Computed values

formula  space group  system  functional  remark  result
methylated amorphous SiO2 (a model of SiOCH), with 2.8 Si-CH3 and 1.4 OH per nm²  -  reaction O-H* + Si2Cl6 → O-Si(SiCl3)Cl2* + HCl at a full inhibitor layer of (dimethylamino)trimethylsilane (bound by SiMe3(NMe2) + H* → SiC3H9* + C2H7N; 0.7 per nm²), 1.45 nm² cell, gas at 10 Pa  transition-state theory on rev-vdW-DF2//r2SCAN+rVV10  not checked against measurements; one patch of a glass that a learned potential made; the slab may have a lower form; with estimated vibrations  Arrhenius activation energy for reaction from the adsorbed state (400 °C) 1.31 eV; decadic logarithm of the rate coefficient in s⁻¹ for reaction out of the adsorbed state at 400 °C 1.7; log10 of the back-reaction rate constant in s⁻¹ at 400 °C 2.8; −kB d ln k_des/d(1/T) of the gaseous product at 400 °C 0.22 eV; base-10 logarithm of the product desorption rate constant in s⁻¹ at 400 °C 12.8; log10 of the reactive uptake coefficient at 400 °C -12.8
an isolated pair of neutral V and Hf atoms  -  lowest electronic state found, classical scattering by the repulsive part of the potential, by centre-of-mass energy  scalar-relativistic LDA  not checked against measurements  σMT(E = 100 eV) 3.84 Å²; σMT(E = 300 eV) 2.52 Å²; σMT(E = 1000 eV) 1.46 Å²; σMT(E = 3000 eV) 0.791 Å²
Cu adatom on Ir(110)  -  -  transition-state theory on PBEsol  the same calculation in r2SCAN+rVV10 missed its lab check on barriers; the prefactor is assumed, and may be tenfold off  Γex per path for adatom exchange with a surface atom at 25 °C 2.3e-12 s⁻¹; Γex per path for adatom exchange with a surface atom at 100 °C 1.6e-07 s⁻¹; Γex per path for adatom exchange with a surface atom at 250 °C 0.053 s⁻¹; Γex per path for adatom exchange with a surface atom at 400 °C 60 s⁻¹
cubic tantalum metal  Im-3m  bismuth replacing tantalum at the pure edge (1/2)⟨111⟩ dislocation, slip vector 1/2⟨111⟩ on (110), line sense along ⟨112⟩, one defect per 8.0 Å of dislocation length  RPBE on PBEsol geometries  the same calculation in r2SCAN missed its lab check  defect–dislocation binding energy, positive for attraction 0.50 eV
Si  Fd-3m  in tension along [100], other stresses relaxed  r2SCAN meta-GGA  on a coarse k-mesh that may miss the band edges  band-gap energy at the highest point of the r2SCAN stress–strain curve 0.00 eV
amorphous oxide with a metal composition of In:Ga:Zn = 3:2:1  -  O atom (bonded to 2 In and 2 Zn; 3.45 Å from the defect) at an O vacancy (charge 0; the missing O was bonded to 2 In, 1 Ga and 1 Zn; nearest metals Zn at 1.7 Å, Ga at 1.7 Å, In at 2.6 Å, In at 3.0 Å and In at 3.7 Å)  HSE06 on r2SCAN geometries  such values missed their lab check; a learned potential made the glass; the sign means little, as η is near 1  ¹⁷O QCC (C_Q) 1.88 MHz
oxygen vacancy in amorphous gallium–zinc oxide (Ga:Zn atomic ratio 1:5)  -  Δμ = 0 relative to ½O2, EF = CBM, sample 7 with 150 atoms  r2SCAN meta-GGA  a learned potential made the glass; not checked against measurements; corrected for the glass's own relaxation  formation energy of the most stable site plus percolation barrier for migration, charge +2 3.51 eV
gas-phase dissociative electron attachment e⁻ + n-C4H10 → nBu + H⁻  -  parent molecule: butane  CCSD(T)//ωB97X-D3(BJ)  not checked against measurements  thermochemical onset at 0 K 3.57 eV
reaction Ru(dmbd)(CO)3* → Ru(CO)3* + dmbd* on Ru/Si-terminated CsCl-type RuSi(110)  -  dmbd: 2,3-dimethylbutadiene  RPBE//rev-vdW-DF2  the path may rise further; only an estimate, as no saddle converged; the reactant is unbound in this method, so this means little  activation energy from the adsorbed reactant 0.79 eV
EI fragmentation Co(CO)2(NO)(PH3) + e⁻ → [NO]⁺ + Co(CO)2(PH3) + 2e⁻ (gas phase)  -  -  ωB97M-V//ωB97X-D3(BJ)  not checked against measurements; spin-contaminated  thermochemical onset at 0 K 11.04 eV
step CpTiCl3 + AlH2 → CpTiCl2 + AlH2Cl with all species adsorbed on the Al-terminated Al3Ti(110) facet  -  -  harmonic transition-state theory on optB88-vdW//rev-vdW-DF2  the same calculation in rev-vdW-DF2 missed its lab check on barriers; only an estimate, as no saddle converged  log10 of the forward rate coefficient in s⁻¹ per surface site at 200 °C, for unit coverages of the reactants 6.8; log10 of the forward rate coefficient in s⁻¹ per surface site at 300 °C, for unit coverages of the reactants 7.6; log10 of the forward rate coefficient in s⁻¹ per surface site at 400 °C, for unit coverages of the reactants 8.1; base-10 logarithm of the per-site reverse rate constant in s⁻¹ at 300 °C and unit coverages -0.3
Rh(CO)3 on CO/Rh(111) at a precoverage of 4.0 CO/nm²  -  lateral cell area: 1.01 nm²  optB88-vdW//rev-vdW-DF2  the same calculation in rev-vdW-DF2 missed its lab check on clean surfaces  formation energy relative to Rh(s), CH4(g), H2O(g) and H2(g) 3.28 eV; adsorption energy difference from the bare surface (positive if weaker) 0.09 eV
dissociative attachment of a free electron to LuI2 (gas phase, products LuI⁻ and I)  -  -  r2SCAN-D4//ωB97X-D3(BJ)  not checked against measurements; includes a large, rough spin-orbit shift  thermochemical onset at 0 K 2.77 eV
V_O with added H near the a-SiO2/a-InGaZnO4 interface (model 2)  -  6.6 Å deep in a-InGaZnO4, measured from interface 1  TASK  one site in one model; a metastable level in HSE06; the passivant doesn't stay bonded at the defect; the same calculation in HSE06 missed its lab check  ε(+2/+1) − E_VBM, a-InGaZnO4 1.02 eV
gas-phase reaction Al(EtCp)Cl2 → AlHCl2 + cyclo[C(CHCH3)CHCHCHCH]  -  -  rev-vdW-DF2//PBE0-D3(BJ)  the same calculation in ωB97M-V missed its lab check on main-group barriers; the saddle lies below the separated products; a bond opens before this saddle, over an unknown barrier  ΔH‡ at 298 K for one step 152.7 kJ/mol
amorphous oxide with a metal composition of In:Ga:Zn = 2:1:1  -  O atom (neighbours Zn at 1.90 Å (which has 4 O), Zn at 1.96 Å (4 O), Zn at 1.97 Å (3 O), In at 2.19 Å (6 O); H at 2.14 Å; 2.02 Å from the defect) at an O vacancy holding one H (charge -1; as H on metal; the missing O was bonded to 1 Ga and 2 Zn; nearest metals Zn at 1.6 Å, Ga at 1.6 Å, Zn at 2.2 Å, Zn at 2.6 Å and In at 3.3 Å)  LAK on r2SCAN geometries  such values missed their lab check; a learned potential made the glass; the structure isn't a minimum in HSE06; it may ionize in a larger cell; metals trap two of the electrons, and in HSE06 such forms are almost never as stable as charge +1  ¹⁷O QCC (C_Q) 2.64 MHz; EFG asymmetry parameter η 0.69
gas-phase reaction [Zn(NMe2)2]2 → 2 Zn(NMe2)2  -  -  a collision-limit estimate on r2SCAN-D4//PBE0-D3(BJ)  not checked against measurements  upper-limit estimate of log10(k∞ / s⁻¹) at T = 200 °C 2.4; upper-limit estimate of log10(k∞ / s⁻¹) at T = 300 °C 5.3; upper-limit estimate of log10(k∞ / s⁻¹) at T = 400 °C 7.2
polar orthorhombic zirconium oxide  -  point defect B(O), Wyckoff 4a site, coordinated by 4 Zr and 3 O, mean neighbour distance 2.35 Å  r2SCAN with HSE06 band edges  -  ZPL for capture of a valence-band hole (initial charge state +1) 3.68 eV; lattice relaxation energy for hole capture by the +1 charge state 0.82 eV; average vibrational quantum for hole capture by a center of charge +1 70 meV; lower bound on the electron–phonon coupling strength (Huang–Rhys S) for hole capture at defect charge +1 11.6; classical hole capture barrier (q = +1) 2.52 eV; photoluminescence linewidth at room temperature for recombination of a valence-band hole with the defect in charge state +1 0.60 eV
defective WZ Al0.67Sc0.33N ([V_cation] = 2.08% of cation sites, [V_N] = 2.08% of N sites, mutually compensating)  -  0 GPa, Al31Sc16N47 quasirandom supercell, single configuration  r2SCAN meta-GGA  the same calculation in r2SCAN+rVV10 missed its lab check  squared thickness-mode coupling factor k_t² 21.5 %
bare Cu(100)  -  etch step HCl(g) → Cl (on 4 Cu) + H (on 2 Cu) (HCl breaking its H-Cl bond), 1.01 nm² cell  rev-vdW-DF2//r2SCAN+rVV10  not checked against measurements; a lower path may exist  ΔE‡ relative to the adsorbed state 0.09 eV; transition-state energy vs. reactants at infinite separation -0.11 eV; reverse activation energy 1.25 eV; max_(i<j) (Ej − Ei) along the reaction path 0.09 eV
zinc-blende indium(III) phosphide  -  point defect Ti(i)  r2SCAN+rVV10 with HSE06 band edges  a lower state may be missing; less sure for a partly filled d or f shell  (+2/+1) double donor level above the valence band 1.14 eV; (+2/+1) double donor level below the conduction band 0.27 eV
wurtzite AlN alloyed with Gd at 16.7% of the cation sites  -  (0001) film, 0% biaxial strain, one Al40Gd8N48 SQS, lowest-barrier unconstrained switching path found, 48 f.u.  r2SCAN meta-GGA  not checked against measurements  polarisation switching barrier 60.3 meV per formula unit
CNH2 adsorbed on the Mo(111) surface  -  -  rev-vdW-DF2  -  shortest interfacial C–Mo bond, adsorbate C to surface Mo 2.10 Å; shortest interfacial N–Mo bond, adsorbate N to surface Mo 2.27 Å; internal C-N bond length of the adsorbate 1.44 Å; longest intra-adsorbate N-H bond length 1.03 Å
Cu_2 cluster on the clean m-HfO2(-111) surface  -  lowest-energy structure found, unreacted with the surface  DFT (PBEsol)  the same calculation in r2SCAN+rVV10 missed its lab check  binding energy per atom relative to isolated adatoms (positive = bound) 0.96 eV; detachment energy of one atom to an isolated adatom 1.92 eV; E/atom above the bulk metal 1.65 eV; per-atom atomization energy of the supported cluster, to free atoms and the bare surface 2.43 eV